Q: What does SevenNet-l3i5 (machine-learned potential) give for Sc2ZrO (P63/mmc) (remark: doubtful: it relaxed to a cell whose proportions differ from the given one's by over 8%)?
A: The lowest optical phonon at the zone centre (negative if imaginary) is -88.49 cm⁻¹.

Q: What does PBEsol give for a Cd dopant on a Na site (Cd_Na) in tetragonal CsNa2TaS4 (I-42m) (1 in 8)?
A: The net spin moment of the cell is 0.918 μB and the largest spin moment on one atom is 0.134 μB.

Task: estimate the PET-OMat-S (machine-learned potential) result for orthorhombic IrNi5 (Amm2).
Answer: lowest optical phonon at the zone centre (negative if imaginary) 97.82 cm⁻¹

Task: estimate the PBEsol result for ScPtIn2 (C2/m).
Answer: density of states within about 0.4 eV of the Fermi level 0.548 states/eV per atom

Q: What does AM05 give for orthorhombic Ba4Se3Te (Pmmm) (remark: doubtful: it includes the strain energy of another functional's geometry)?
A: The formation energy is -1.93 eV per atom.

Q: What does LAK give for the (110) surface of KF (Pm-3m) (9.0 Å film) (remark: doubtful: it includes the strain energy of another functional's geometry)?
A: The surface energy is 0.45 J/m².

Q: What does PBEsol give for a Na dopant on a Ca site (Na_Ca) in hexagonal Ca2Mg3Ir (P6_3/mmc) (1 in 12)?
A: The density of states within about 0.4 eV of the Fermi level is 0.565 states/eV per atom.

Task: estimate the SCAN+rVV10 result for a (100) slab of FePt8 (about 8 Å thick ({110} on the underlying cubic axes), with Ag for the outermost Pt).
Answer: density of states within about 0.2 eV of the Fermi level 0.549 states/eV per atom, spin polarisation near the Fermi level -17.57 % and largest spin moment on one atom 3.487 μB